{"compound": "bare Si(111), with adatoms and rest atoms (2×2)", "system": "surface Si atom (bonded to 3 Si, and to Hf of the adsorbate; 1.1 Å below the adsorbate-free surface's top heavy atom) beside reacted HfCl4 (split into Cl3Hf (on Si) and Cl (on Si)), adsorbed at a surface density of 0.65 × 10¹⁴ per cm²", "method": "r2SCAN ΔSCF on r2SCAN+rVV10 geometries", "remark": "its lab check passed, but had no case like this; the real surface's full reconstruction is left out; other products may be lower", "core-level Si 2p3/2 binding energy (from the vacuum level of the adsorbate-free surface, calibrated to one measured line) [eV]": 103.86, "core-level Si 2p3/2 binding-energy shift (relative to the substrate's own line) [eV]": -0.22, "initial-state part of the Si 2p3/2 shift (relative to the substrate's own line) [eV]": -0.15, "final-state (screening) part of the Si 2p3/2 shift (relative to the substrate's own line) [eV]": -0.07}
{"compound": "dried amorphous SiO2 surface with strained, exposed Si and a free OH density of 1.4 nm⁻²", "system": "surface Si atom (bonded to 5 O; 2.0 Å below the adsorbate-free surface's top heavy atom) beside reacted SiHCl3 (split into Cl3Si (on O) and H (on Si)), adsorbed at a surface density of 0.69 × 10¹⁴ per cm²", "method": "r2SCAN ΔSCF on r2SCAN+rVV10 geometries", "remark": "its lab check passed, but had no case like this; one small patch, and a learned potential made the glass; the surface is metastable, as it has a lower form; other products may be lower", "core-level Si 2p3/2 binding energy (from the vacuum level of the adsorbate-free surface, calibrated to one measured line) [eV]": 109.57, "core-level Si 2p3/2 binding-energy shift (relative to the substrate's own line) [eV]": 0.76, "initial-state part of the Si 2p3/2 shift (relative to the substrate's own line) [eV]": 0.96, "final-state (screening) part of the Si 2p3/2 shift (relative to the substrate's own line) [eV]": -0.20}